Calculated properties

Formula  Symmetry  Method  Atomic volume [Å3/atom]
NbIrZn  P-62m  SG4  15.0